Formula  Space group  System  Functional  Remark  Result
CsRbHOI  Cm  -  PBEsol  doubtful  hole eff. mass (directional harmonic avg.) 3.091 m_e
Cd3ZnTe4  Pmm2  -  r²SCAN+rVV10  -  conduction-band effective mass 0.10 m_e
CaMg3Se4  Cm  -3.6% uniaxial strain along [010], other dimensions held  r2SCAN  -  ε(0) 6.6
MgLaNi2P2  P-3m1  -0.5% biaxial strain in the (11-20) plane  LDA  -  average DOS within approximately ±0.2 eV of the Fermi level 0.455 states/eV per atom; strain-induced change in total energy 0.571 meV/atom; average in-plane stress (tensile positive) -1.213 GPa
K2MgGeSe4  I-42m  -  r2SCAN  -  average volume per atom 27.2 A^3/atom
Sr2MnSnO6  I4/m  on the lattice of Sr2TiSnO6  SOGGA  -  maximum local spin moment 2.710 Bohr magnetons
LiNaMoO4  I-4  -  AFQMC  -  E_coh per atom 5.012 eV/atom
ditantalum silicide (Ta2Si)  I4/mcm  -1.5% biaxial strain in the (001) plane  HSE06  without LO-TO splitting  highest-frequency Γ mode without LO–TO splitting 441 cm^-1
CsNaSn2Sb2  P-3m1  -  PBEsol  without LO-TO splitting  highest-frequency Γ mode without LO–TO splitting 143 cm^-1
Sr2LaBiO6  R-3  on the lattice of Ca2LaBiO6  HISS  -  theoretical minimum direct energy gap 5.625 eV
Ca3YLu2Ir6  Cmmm  -  HSE06  -  average volume per atom 19.3 A^3/atom
Mg4LaAg  P4/mmm  -  HSE06  without LO-TO splitting  highest-frequency Γ mode without LO–TO splitting 240 cm^-1
VReS3Te  P3m1  -  rVV10  -  average volume per atom 19.2 A^3/atom
CaHgCl2  R-3m  -  PBEsol  -  hole eff. mass (directional harmonic avg.) 1.278 m_e; shear modulus (VRH average) 4.54 GPa; modulus of elasticity (Hill average) 11.55 GPa; elastic stiffness coefficient c11 28.17 GPa; elastic stiffness coefficient c12 6.69 GPa
Ti3InC2  P63/mmc  -  r2SCAN  -  E_f -0.93 eV/atom
Co9Ni2Ir  P-62m  -  PBEsol+SOC  -  net magnetic moment μ 1.36 Bohr magnetons per atom